Simulation summary

compound, space group, theory, L* value, colour parameter a*, colour coordinate b*, colour coordinate C* (CIELAB)
vanadium phosphide V12P7, "P-6, #174", r2SCAN meta-GGA, 81, 1, 4, 5
Sr3MgGa2, P4/mmm, r2SCAN meta-GGA, 84, -1, 6, 6
dysprosium copper germanide Dy3Cu4Ge4, "Immm, #71", r2SCAN meta-GGA, 73, 4, -2, 4
YRhGa5 intermetallic, "P4/mmm, #123", r2SCAN meta-GGA, 81, 0.00, 2, 2
thorium boride ThB12, "Fm-3m, #225", r2SCAN meta-GGA, 72, -18, 3, 18
barium germanide BaGe5, "Imma, #74", r2SCAN meta-GGA, 80, 1, -3, 4
yttrium scandium selenide Y6ScSe8, "Fm-3m, #225", r2SCAN+rVV10, 43, 23, 12, 26
zirconium platinum hydride ZrPtH, "P4/nmm, #129", r2SCAN meta-GGA, 73, 0.00, -3, 3
ScMg2Ga intermetallic, "P4/mmm, #123", r2SCAN meta-GGA, 79, 0.00, 2, 2
zirconium rhodium arsenide ZrRh5As, "P4/mmm, #123", r2SCAN meta-GGA, 78, -2, -3, 4
BaCo2Ga9 intermetallic, "P6/mmm, #191", r2SCAN meta-GGA, 83, 0.00, 4, 4
La4RuPd2, C2/m, r2SCAN meta-GGA, 77, 2, 3, 4
Bi2 La4 N2 Sb1, "C2/m, #12", r2SCAN+rVV10, 71, -1, 6, 6
Ca2PdAl12 intermetallic, "P4/nbm, #125", r2SCAN meta-GGA, 83, -1, -4, 4
lithium yttrium telluride LiY2Te3, "Immm, #71", r2SCAN+rVV10, 54, -2, -10, 10
dysprosium iron antimonide Dy6FeSb2, "P-62m, #189", r2SCAN+rVV10, 70, 2, 5, 5
Hf2ZrAuN, P4/mmm, r2SCAN meta-GGA, 78, -2, -2, 3
Ca6Pt2Au intermetallic, "Immm, #71", r2SCAN meta-GGA, 89, -9, 6, 11
holmium rhodium germanide HoRhGe2, "Immm, #71", r2SCAN meta-GGA, 74, 0.00, 0.00, 0.00
WMnIr2 intermetallic, "P4/mmm, #123", r2SCAN meta-GGA, 83, -1, 0.00, 1
Y4NiZn intermetallic, "F-43m, #216", r2SCAN meta-GGA, 80, 0.00, -2, 2
Y4Ag3In2 intermetallic, "C2/m, #12", r2SCAN meta-GGA, 77, 1, 3, 3
MnAg3Au4 intermetallic, "I4/mmm, #139", r2SCAN meta-GGA, 86, 2, 15, 15
RhZnGa intermetallic, "C2/m, #12", r2SCAN meta-GGA, 76, 1, 5, 5
ordered HgTe0.8Se0.2, "R3m, #160", r2SCAN+rVV10, 68, 1, 7, 7
titanium tantalum tin carbide TiTaSnC, "P-6m2, #187", r2SCAN meta-GGA, 73, 3, -3, 4
RhPdP, P4/nmm, r2SCAN meta-GGA, 75, 2, 4, 4
Cu9Al2Ge, P4/mmm, r2SCAN meta-GGA, 83, 8, 12, 14
Hg2TeSe, P-4m2, r2SCAN+rVV10, 65, 1, 3, 3
V3Pd intermetallic, "Cmmm, #65", r2SCAN meta-GGA, 82, 0.00, 3, 3
Rh6Ga5Al intermetallic, "Immm, #71", r2SCAN meta-GGA, 72, -2, -3, 4
Nb2Cr intermetallic, "I4/mmm, #139", r2SCAN meta-GGA, 83, -1, 2, 2